## V-Mn-Ir compound VMn₃Ir₄ (space group Pmmm, #47)
r2SCAN results
elastic constant (C11): 359 GPa
elastic constant (C12): 197 GPa
elastic constant (C13): 194 GPa
elastic constant (C22): 338 GPa
elastic constant (C23): 146 GPa
elastic constant (C33): 348 GPa

## SrCd(SeO₃)₂ (space group P2₁/c, #14)
r2SCAN results
elastic constant (C11): 72.3 GPa
elastic constant (C12): 18.1 GPa
elastic constant (C13): 17.0 GPa
elastic constant (C22): 59.3 GPa
elastic constant (C23): 27.0 GPa
elastic constant (C33): 57.8 GPa

## Ca-Y-Ag compound CaY₃Ag₄ (space group P4/mmm, #123)
r2SCAN results
elastic constant (C11): 91.1 GPa
elastic constant (C12): 45.9 GPa
elastic constant (C13): 46.0 GPa
elastic constant (C33): 90.2 GPa
elastic constant (C44): 28.2 GPa
elastic constant (C66): 31.1 GPa

## titanium tin antimonide (TiSnSb) (space group Fddd, #70)
r2SCAN results
elastic constant (C44): 47.2 GPa
elastic constant (C55): 61.8 GPa
elastic constant (C66): 51.1 GPa

## calcium bismuth oxide (CaBi₂O₄) (space group Fdd2, #43)
r2SCAN results
elastic constant (C11): 107 GPa
elastic constant (C12): 51.8 GPa
elastic constant (C13): 59.9 GPa
elastic constant (C22): 143 GPa
elastic constant (C23): 74.1 GPa
elastic constant (C33): 148 GPa

## SrAg₂GeSeS₃ (space group P1, #1)
r2SCAN results
elastic constant (C45): 1.2 GPa
elastic constant (C46): 3.0 GPa
elastic constant (C56): -4.6 GPa

## lithium samarium germanide (LiSmGe₂) (space group Pnma, #62)
r2SCAN results
elastic constant (C44): 54.1 GPa
elastic constant (C55): 40.1 GPa
elastic constant (C66): 62.8 GPa

## Sc4CoGa3 (space group P4/mmm)
r2SCAN results
elastic constant (C11): 137 GPa
elastic constant (C12): 59.6 GPa
elastic constant (C13): 73.1 GPa
elastic constant (C33): 109 GPa
elastic constant (C44): 74.9 GPa
elastic constant (C66): 76.8 GPa

## In₃Se₂S₂ (space group C2/m, #12)
r2SCAN results
elastic constant (C44): 28.2 GPa
elastic constant (C55): 29.0 GPa
elastic constant (C66): 26.0 GPa
elastic constant (C15): 0.4 GPa
elastic constant (C25): 0.7 GPa
elastic constant (C35): 9.3 GPa

## La-Pd-In compound La₃Pd₄In₇ (space group C2/m, #12)
r2SCAN results
elastic constant (C44): 33.4 GPa
elastic constant (C55): 25.2 GPa
elastic constant (C66): 18.6 GPa
elastic constant (C15): 1.6 GPa
elastic constant (C25): -12.2 GPa
elastic constant (C35): 1.0 GPa

## C₁₀H₁₃NO₆ (space group P1, #1)
r2SCAN+rVV10 results
elastic constant (C45): -1.1 GPa
elastic constant (C46): 1.0 GPa
elastic constant (C56): 0.1 GPa

## lanthanum iron copper nitride (La₂FeCuN) (space group P4/mmm, #123)
r2SCAN results
elastic constant (C11): 157 GPa
elastic constant (C12): 49.1 GPa
elastic constant (C13): 37.7 GPa
elastic constant (C33): 240 GPa
elastic constant (C44): 30.7 GPa
elastic constant (C66): 23.5 GPa

## Hg₄SiS₆ (space group Cc, #9)
r2SCAN results
elastic constant (C46): -1.3 GPa

## MgV2Se4 (space group C2/m)
r2SCAN results
elastic constant (C46): -3.9 GPa

## Ta5W (space group C2/m)
r2SCAN results
elastic constant (C44): 69.9 GPa
elastic constant (C55): 74.2 GPa
elastic constant (C66): 74.3 GPa
elastic constant (C15): -4.3 GPa
elastic constant (C25): 5.5 GPa
elastic constant (C35): -0.1 GPa

## Ni₂ScGeO₆ (space group P1, #1)
r2SCAN+U results
elastic constant (C11): 335 GPa
elastic constant (C12): 159 GPa
elastic constant (C13): 136 GPa
elastic constant (C22): 334 GPa
elastic constant (C23): 135 GPa
elastic constant (C33): 319 GPa

## AgSbP₂S₆ (space group P1̄, #2)
r2SCAN+rVV10 results
elastic constant (C45): 1.3 GPa
elastic constant (C46): -2.2 GPa
elastic constant (C56): 9.3 GPa

## tantalum niobium molybdenum boride (Ta₂NbMoB₄) (space group Amm2, #38)
r2SCAN results
elastic constant (C44): 239 GPa
elastic constant (C55): 205 GPa
elastic constant (C66): 263 GPa

## AgAlP₂S₆ (space group Fdd2, #43)
r2SCAN results
elastic constant (C44): 21.6 GPa
elastic constant (C55): 8.0 GPa
elastic constant (C66): 20.1 GPa

## Ca5Sn2P6 (space group Pbam)
r2SCAN results
elastic constant (C44): 17.7 GPa
elastic constant (C55): 30.5 GPa
elastic constant (C66): 26.5 GPa

## Mg-Ni-Ir-In compound Mg₃NiIr₂In₃ (space group P6̄2m, #189)
r2SCAN results
elastic constant (C11): 185 GPa
elastic constant (C12): 99.5 GPa
elastic constant (C13): 75.8 GPa
elastic constant (C33): 136 GPa
elastic constant (C44): 47.8 GPa

## nickel cobalt selenide (NiCoSe₄) (space group C2/m, #12)
r2SCAN+rVV10 results
elastic constant (C46): -14.0 GPa

## bismuth iridium oxide (Bi₃IrO₇) (space group Cmcm, #63)
r2SCAN results
elastic constant (C11): 225 GPa
elastic constant (C12): 111 GPa
elastic constant (C13): 104 GPa
elastic constant (C22): 221 GPa
elastic constant (C23): 107 GPa
elastic constant (C33): 265 GPa

## Ba7InSb2O2 (space group I4/mmm)
r2SCAN+rVV10 results
elastic constant (C11): 72.1 GPa
elastic constant (C12): 25.0 GPa
elastic constant (C13): 22.1 GPa
elastic constant (C33): 58.2 GPa
elastic constant (C44): 19.6 GPa
elastic constant (C66): 22.5 GPa